Relaxed structures from a DFT study of C on N's site at the perfect basal screw dislocation in AlN (P63mc)

They can include metastable forms and reference structures, such as a clean host or a free molecule. Learned potentials proposed many of the starting structures, and made any amorphous part.

The defect in the dipole's cell (Al288CN287, charge +2, net moment 1 μB), relaxed in r2SCAN:
576
Lattice="16.2484 -14.9327 1.5532 16.1962 14.9327 -1.5536 0 0 12.4276" pbc="T T T"
N 22.74 7.157 -0.628
Al 10.132 7.792 -0.615
Al 22.747 5.262 -0.535
Al 20.945 7.769 -0.465
N 20.946 9.665 -0.45
Al 12.02 10.188 -0.459
Al 11.944 5.297 -0.388
N 11.923 7.217 -0.447
N 17.339 7.178 -0.362
Al 15.546 7.765 -0.361
N 15.54 9.664 -0.368
Al 17.339 10.253 -0.357
N 15.553 4.689 -0.276
N 20.96 4.685 -0.349
Al 17.344 5.282 -0.284
N 17.322 12.15 -0.29
Al 15.533 12.739 -0.274
N 11.928 2.205 -0.162
Al 20.945 2.793 -0.195
N 17.332 2.196 -0.11
Al 15.54 2.791 -0.127
N 15.56 -0.291 0.123
Al 17.345 0.299 0.098
N 20.965 -0.301 0.186
Al 11.957 0.3 0.163
N 3.77 2.202 0.179
Al 29.08 2.835 0.183
N 17.349 -2.781 0.288
Al 15.554 -2.19 0.269
Al 22.734 0.296 0.267
N 11.96 -2.79 0.365
Al 20.945 -2.205 0.376
N 10.198 -0.296 0.357
Al 10.175 -2.182 0.511
C 25.694 1.776 0.494
Al 7.443 2.796 0.511
N 10.16 -5.267 0.64
Al 22.738 -4.687 0.611
N 22.75 -2.78 0.576
N 7.442 4.7 0.574
Al 25.456 5.273 0.655
N 26.379 -5.125 0.905
Al 6.54 -4.664 0.943
Al 26.376 -2.854 0.935
Al 9.225 5.287 0.945
N 9.217 7.21 0.918
Al 23.649 7.774 0.894
N 6.524 -2.767 0.968
N 26.215 0.469 1.043
N 23.683 4.656 1.031
N 20.035 7.179 1.103
Al 12.854 7.754 1.127
N 12.859 9.649 1.112
Al 20.033 10.257 1.118
N 28.19 -2.822 1.168
Al 4.734 -2.193 1.175
N 9.178 2.202 1.233
Al 23.581 2.793 1.242
N 12.853 4.703 1.189
Al 20.035 5.288 1.197
N 14.643 7.176 1.192
Al 18.239 7.769 1.182
N 18.239 9.665 1.187
Al 14.653 10.252 1.191
Al 6.479 0.332 1.304
N 18.247 4.691 1.278
Al 14.651 5.278 1.259
N 14.62 12.152 1.26
Al 18.229 12.741 1.27
N 4.718 -0.296 1.373
N 31.764 -0.296 1.425
Al 28.18 0.422 1.374
N 14.631 2.202 1.442
N 20.022 2.195 1.39
Al 12.843 2.801 1.376
Al 18.228 2.794 1.418
Al 1.115 0.302 1.455
N 14.645 -12.74 1.673
Al 18.239 -12.135 1.696
N 12.873 -0.293 1.732
N 18.254 -0.295 1.676
Al 14.651 0.3 1.657
Al 20.031 0.303 1.689
N 18.25 -10.237 1.84
N 14.656 -2.783 1.838
Al 18.247 -2.195 1.833
N 28.188 2.283 1.76
Al 4.679 2.807 1.773
N 12.873 -10.223 1.929
Al 14.67 -9.636 1.858
Al 20.041 -9.643 1.923
N 14.654 -7.747 1.921
Al 18.245 -7.163 1.929
N 18.249 -5.267 1.919
Al 14.653 -4.677 1.921
N 20.043 -2.787 1.927
Al 12.864 -2.189 1.889
Al 9.221 0.284 1.902
N 6.436 2.187 1.93
N 20.041 -7.748 2.01
Al 12.859 -7.161 1.997
N 12.86 -5.272 2.007
Al 20.039 -4.686 1.987
N 23.721 -0.287 1.973
N 9.237 -2.769 2.11
Al 23.672 -2.181 2.139
Al 26.424 2.884 2.075
Al 6.499 5.265 2.118
N 9.245 -7.771 2.194
Al 23.649 -7.186 2.221
N 23.657 -5.278 2.188
Al 9.249 -4.665 2.209
N 26.388 4.731 2.179
N 7.457 -5.262 2.472
Al 25.42 -4.736 2.519
N 25.456 -2.788 2.507
Al 7.455 -2.177 2.509
N 10.158 4.699 2.543
N 22.734 7.178 2.474
Al 10.14 7.75 2.506
Al 22.727 5.294 2.588
Al 20.936 7.776 2.64
Al 11.944 10.242 2.647
N 3.823 -2.781 2.727
N 7.499 -0.282 2.714
Al 11.949 5.281 2.721
N 11.934 7.18 2.664
N 17.339 7.179 2.744
Al 15.546 7.765 2.746
N 15.545 9.663 2.739
N 20.942 9.67 2.656
Al 17.34 10.254 2.75
Al 29.083 -2.184 2.754
Al 25.356 0.394 2.826
N 22.642 2.172 2.817
Al 10.153 2.806 2.773
N 15.549 4.69 2.829
N 20.94 4.701 2.757
Al 17.34 5.284 2.822
N 17.325 12.15 2.814
Al 15.535 12.737 2.832
N 29.05 -0.281 2.882
N 11.929 2.203 2.943
Al 20.881 2.81 2.924
N 2.02 -0.294 2.981
Al 3.805 0.312 2.973
Al 30.866 0.3 2.993
N 17.327 2.198 2.994
Al 15.535 2.792 2.979
N 17.337 -12.734 3.225
Al 15.557 -12.135 3.244
N 15.558 -0.292 3.228
Al 17.341 0.299 3.204
N 20.929 -0.311 3.294
Al 11.957 0.298 3.269
N 3.771 2.202 3.285
Al 29.099 2.835 3.327
N 15.557 -10.24 3.397
Al 17.352 -9.645 3.402
N 17.348 -2.781 3.394
Al 15.554 -2.19 3.375
Al 22.673 0.306 3.386
N 20.951 -10.227 3.475
Al 11.989 -9.623 3.525
N 17.346 -7.751 3.475
Al 15.555 -7.155 3.475
N 15.554 -5.264 3.475
Al 17.346 -4.677 3.464
N 11.96 -2.791 3.471
Al 20.942 -2.21 3.483
N 10.198 -0.299 3.463
N 25.372 2.234 3.526
N 11.957 -7.74 3.565
Al 20.948 -7.172 3.58
N 20.953 -5.27 3.557
Al 11.958 -4.682 3.57
Al 10.176 -2.184 3.618
Al 7.441 2.789 3.616
Al 10.159 -7.159 3.734
N 10.16 -5.265 3.746
Al 22.734 -4.681 3.72
N 22.748 -2.776 3.676
N 7.438 4.687 3.679
N 22.746 -7.765 3.751
Al 25.438 5.307 3.774
N 26.393 -5.279 4.027
Al 6.538 -4.661 4.049
N 9.211 7.17 4.032
Al 23.642 7.785 4.006
N 6.524 -2.765 4.074
Al 26.401 -2.19 4.105
N 23.656 4.699 4.127
Al 9.222 5.267 4.054
N 26.412 -0.302 4.234
Al 23.634 2.812 4.242
N 20.032 7.188 4.211
Al 12.848 7.76 4.223
N 12.848 9.657 4.199
Al 20.033 10.259 4.226
N 28.18 -2.793 4.272
Al 4.733 -2.193 4.281
N 9.178 2.198 4.34
N 12.855 4.692 4.299
Al 20.025 5.298 4.308
N 14.641 7.178 4.299
Al 18.236 7.772 4.29
N 18.238 9.666 4.294
Al 14.645 10.245 4.292
Al 6.479 0.329 4.412
N 18.239 4.694 4.385
Al 14.648 5.279 4.366
N 14.635 12.141 4.367
Al 18.23 12.74 4.377
N 4.717 -0.297 4.479
N 31.769 -0.298 4.524
Al 28.173 0.305 4.48
N 14.632 2.199 4.549
N 19.993 2.195 4.505
Al 12.844 2.795 4.484
Al 18.211 2.797 4.531
Al 1.118 0.3 4.56
N 14.659 -12.737 4.786
Al 18.241 -12.135 4.803
N 12.872 -0.295 4.838
N 18.242 -0.298 4.786
Al 14.651 0.298 4.764
Al 20.015 0.303 4.801
N 28.137 2.203 4.833
N 18.25 -10.236 4.947
N 14.656 -2.782 4.945
Al 18.243 -2.197 4.941
Al 4.68 2.806 4.88
Al 14.676 -9.633 4.973
Al 20.042 -9.643 5.03
N 14.657 -7.744 5.03
Al 18.245 -7.163 5.037
N 18.247 -5.268 5.026
Al 14.654 -4.675 5.029
N 20.039 -2.79 5.033
Al 12.864 -2.19 4.996
N 23.723 -0.288 5.038
Al 9.221 0.281 5.008
N 6.436 2.183 5.039
N 12.882 -10.219 5.055
N 20.041 -7.749 5.116
Al 12.864 -7.152 5.112
N 12.862 -5.265 5.119
Al 20.038 -4.687 5.094
Al 26.373 2.83 5.07
N 9.237 -2.769 5.217
Al 23.671 -2.198 5.242
Al 6.499 5.265 5.22
N 9.238 -7.741 5.309
Al 23.663 -7.18 5.326
N 23.676 -5.27 5.283
Al 9.248 -4.666 5.316
N 26.377 4.702 5.269
N 7.453 -5.253 5.58
Al 25.467 -4.689 5.556
N 25.459 -2.782 5.608
Al 7.455 -2.179 5.617
N 22.729 7.183 5.585
Al 10.136 7.749 5.596
N 10.16 4.688 5.653
Al 22.722 5.293 5.685
Al 20.935 7.779 5.75
Al 11.943 10.229 5.744
N 3.824 -2.78 5.835
N 7.499 -0.284 5.822
Al 25.443 0.273 5.824
Al 11.949 5.279 5.825
N 11.933 7.178 5.766
N 15.545 9.659 5.843
N 20.941 9.673 5.764
Al 29.097 -2.204 5.861
N 22.654 2.176 5.871
Al 10.156 2.8 5.882
N 15.547 4.69 5.936
N 20.934 4.703 5.861
Al 17.337 5.285 5.931
N 17.339 7.18 5.852
Al 15.545 7.763 5.852
Al 17.339 10.253 5.856
N 17.33 12.148 5.922
Al 15.541 12.733 5.937
N 29.095 -0.306 6.003
Al 20.895 2.809 6.015
N 2.022 -0.295 6.088
Al 3.806 0.311 6.08
Al 30.878 0.294 6.099
N 11.931 2.198 6.053
N 17.32 2.197 6.107
Al 15.531 2.792 6.088
N 17.343 -12.736 6.333
N 15.554 -0.293 6.338
Al 17.335 0.299 6.313
Al 15.565 -12.137 6.354
N 20.943 -0.309 6.393
Al 11.957 0.295 6.377
N 3.774 2.202 6.393
Al 29.067 2.797 6.403
N 15.564 -10.242 6.507
Al 17.355 -9.645 6.511
N 17.345 -2.783 6.501
Al 15.552 -2.19 6.483
Al 22.698 0.319 6.457
N 20.951 -10.228 6.582
Al 11.972 -9.627 6.633
N 17.347 -7.751 6.583
Al 15.555 -7.157 6.585
N 15.553 -5.265 6.584
Al 17.345 -4.678 6.572
N 11.961 -2.788 6.58
Al 20.944 -2.209 6.584
N 10.197 -0.297 6.571
N 25.392 2.175 6.575
N 11.951 -7.741 6.674
Al 20.95 -7.174 6.684
N 20.957 -5.273 6.66
Al 11.958 -4.677 6.681
Al 10.175 -2.183 6.726
Al 7.441 2.79 6.723
Al 10.158 -7.15 6.845
Al 22.746 -4.689 6.811
N 22.741 -2.785 6.776
N 7.438 4.689 6.785
N 22.746 -7.766 6.852
N 10.16 -5.258 6.857
Al 25.443 5.29 6.865
N 26.392 -5.281 7.11
N 9.212 7.169 7.135
Al 23.644 7.781 7.111
Al 6.537 -4.659 7.159
N 6.523 -2.763 7.183
Al 26.403 -2.221 7.203
N 23.662 4.684 7.221
Al 9.223 5.266 7.157
N 26.433 -0.334 7.332
Al 23.656 2.793 7.286
N 20.033 7.186 7.321
Al 12.851 7.754 7.322
N 12.852 9.649 7.303
Al 20.032 10.259 7.335
N 28.188 -2.809 7.384
Al 4.732 -2.193 7.39
N 12.856 4.691 7.407
Al 20.027 5.295 7.414
N 14.643 7.175 7.407
Al 18.238 7.771 7.398
N 18.238 9.666 7.403
Al 14.649 10.24 7.395
Al 6.479 0.33 7.52
N 9.179 2.201 7.45
N 18.241 4.693 7.492
Al 14.65 5.277 7.475
N 14.642 12.135 7.475
Al 18.229 12.74 7.486
N 4.716 -0.296 7.588
N 31.781 -0.302 7.633
Al 28.191 0.274 7.577
N 20.001 2.193 7.605
Al 12.845 2.794 7.592
Al 18.218 2.796 7.636
Al 1.123 0.3 7.667
N 14.633 2.2 7.661
N 14.65 -12.74 7.882
Al 18.244 -12.135 7.91
N 12.872 -0.292 7.949
N 18.245 -0.299 7.889
Al 14.651 0.299 7.874
Al 20.021 0.301 7.897
N 28.147 2.173 7.934
Al 18.243 -2.198 8.045
Al 4.68 2.806 7.989
N 18.252 -10.237 8.056
Al 14.665 -9.646 8.076
Al 20.043 -9.645 8.136
N 14.652 -7.753 8.137
Al 18.245 -7.164 8.144
N 18.247 -5.269 8.132
Al 14.654 -4.676 8.138
N 14.656 -2.782 8.055
N 20.036 -2.793 8.135
Al 12.863 -2.189 8.105
N 23.721 -0.312 8.131
Al 9.221 0.284 8.117
N 6.437 2.186 8.148
Al 26.383 2.799 8.115
N 12.871 -10.247 8.152
N 20.041 -7.751 8.221
Al 12.861 -7.156 8.219
N 12.861 -5.268 8.228
Al 20.038 -4.69 8.194
N 9.237 -2.768 8.327
Al 23.667 -2.216 8.333
Al 6.499 5.265 8.326
N 9.239 -7.753 8.415
Al 23.661 -7.188 8.427
N 23.669 -5.282 8.386
Al 9.248 -4.666 8.426
N 26.377 4.672 8.366
Al 25.461 -4.709 8.628
N 7.454 -5.255 8.688
N 25.452 -2.809 8.704
Al 7.455 -2.178 8.725
N 22.734 7.173 8.69
Al 10.14 7.741 8.69
Al 25.446 0.249 8.845
N 10.157 4.702 8.765
Al 22.73 5.28 8.78
Al 11.951 10.216 8.844
N 3.823 -2.779 8.944
N 7.499 -0.283 8.93
Al 11.95 5.28 8.93
N 11.935 7.179 8.871
Al 20.939 7.774 8.857
N 20.942 9.669 8.872
Al 29.106 -2.219 8.963
N 22.663 2.159 8.964
Al 10.154 2.808 8.992
N 15.552 4.688 9.046
N 20.942 4.697 8.966
Al 17.344 5.281 9.04
N 17.341 7.177 8.961
Al 15.548 7.761 8.959
N 15.546 9.658 8.951
Al 17.34 10.253 8.963
N 17.325 12.15 9.032
Al 15.535 12.734 9.047
N 29.108 -0.323 9.115
Al 20.907 2.803 9.112
N 2.018 -0.295 9.2
Al 3.804 0.311 9.19
Al 30.885 0.29 9.202
N 11.93 2.206 9.162
N 17.334 2.197 9.218
Al 15.54 2.79 9.197
N 17.343 -12.736 9.437
N 15.56 -0.291 9.446
Al 17.344 0.298 9.421
Al 15.562 -12.139 9.451
N 20.938 -0.317 9.493
Al 11.957 0.301 9.486
Al 22.688 0.303 9.531
N 3.771 2.202 9.5
Al 29.084 2.788 9.488
N 15.559 -10.245 9.612
Al 17.352 -9.647 9.617
N 17.349 -2.782 9.61
Al 15.554 -2.19 9.591
N 25.403 2.138 9.647
N 20.952 -10.227 9.691
Al 11.969 -9.646 9.731
N 17.346 -7.752 9.69
Al 15.552 -7.162 9.691
N 15.554 -5.268 9.691
Al 17.346 -4.679 9.679
N 11.959 -2.791 9.688
Al 20.936 -2.215 9.684
N 10.198 -0.295 9.679
N 11.95 -7.756 9.778
Al 20.944 -7.177 9.79
N 20.946 -5.277 9.766
Al 11.956 -4.681 9.788
Al 10.175 -2.181 9.834
Al 7.444 2.798 9.832
Al 22.731 -4.702 9.902
N 22.73 -2.804 9.869
N 7.442 4.702 9.895
N 22.744 -7.765 9.958
Al 10.157 -7.164 9.951
N 10.159 -5.269 9.965
Al 25.447 5.253 9.97
N 26.392 -5.287 10.201
Al 23.649 7.765 10.218
Al 6.538 -4.664 10.267
N 6.524 -2.766 10.291
Al 26.414 -2.268 10.264
N 23.665 4.668 10.322
Al 9.226 5.286 10.271
N 9.217 7.213 10.251
N 26.452 -0.389 10.368
Al 23.672 2.786 10.361
N 20.038 7.179 10.429
Al 12.856 7.747 10.425
N 12.858 9.641 10.407
Al 20.034 10.256 10.442
N 28.192 -2.824 10.493
Al 4.733 -2.193 10.498
N 12.854 4.704 10.518
Al 20.04 5.288 10.522
N 14.645 7.174 10.515
Al 18.242 7.769 10.505
N 18.239 9.664 10.51
Al 14.654 10.246 10.499
Al 6.479 0.333 10.625
N 9.179 2.205 10.558
N 18.253 4.689 10.602
Al 14.653 5.277 10.582
N 14.623 12.146 10.584
Al 18.229 12.74 10.593
N 4.717 -0.296 10.695
Al 28.201 0.262 10.668
N 20.039 2.189 10.722
Al 12.844 2.802 10.701
Al 18.238 2.791 10.748
N 31.762 -0.3 10.754
Al 1.114 0.299 10.78
N 14.632 2.203 10.766
N 14.661 -12.745 10.983
Al 18.239 -12.137 11.017
N 18.257 -0.296 10.999
Al 14.652 0.301 10.98
Al 20.038 0.295 11.009
N 28.198 2.154 11.028
N 12.873 -0.292 11.054
Al 4.679 2.807 11.095
N 18.251 -10.238 11.162
Al 14.662 -9.649 11.182
Al 20.041 -9.644 11.244
N 14.65 -7.757 11.245
N 18.25 -5.267 11.241
Al 14.652 -4.678 11.243
N 14.655 -2.783 11.16
N 20.046 -2.786 11.249
Al 12.864 -2.188 11.211
Al 18.248 -2.196 11.154
N 23.668 -0.351 11.22
Al 9.221 0.287 11.225
Al 26.44 2.702 11.159
N 12.866 -10.257 11.256
N 20.041 -7.749 11.33
Al 12.857 -7.166 11.324
Al 18.245 -7.163 11.25
N 12.86 -5.275 11.334
Al 20.041 -4.687 11.306
N 6.437 2.19 11.253
N 9.236 -2.769 11.433
Al 23.624 -2.249 11.429
Al 6.498 5.267 11.437
N 9.246 -7.783 11.526
Al 23.647 -7.189 11.535
N 23.642 -5.28 11.494
Al 9.247 -4.666 11.53
N 26.355 4.581 11.489
Al 25.418 -4.752 11.681
N 7.457 -5.267 11.795
N 25.431 -2.816 11.771
Al 7.455 -2.176 11.831
Al 25.384 0.097 11.757
N 10.159 4.707 11.868
N 7.499 -0.281 12.036
N 3.823 -2.781 12.051
Al 29.085 -2.202 12.074
N 22.776 2.168 12.126
Al 10.154 2.811 12.097
N 2.019 -0.295 12.306
N 29.037 -0.307 12.26
Al 3.804 0.312 12.295
Al 30.857 0.294 12.322
N 17.338 -12.737 12.547
Al 15.556 -12.142 12.561
N 15.558 -10.247 12.718
Al 17.351 -9.647 12.722
N 20.951 -10.226 12.797
Al 11.956 -9.66 12.836
N 17.346 -7.752 12.796
Al 15.554 -7.158 12.794
N 15.555 -5.266 12.796
Al 17.346 -4.677 12.785
N 11.939 -7.769 12.884
Al 20.945 -7.172 12.9
N 20.954 -5.27 12.878
Al 11.956 -4.679 12.892
N 22.744 -7.762 13.069
Al 10.155 -7.157 13.053
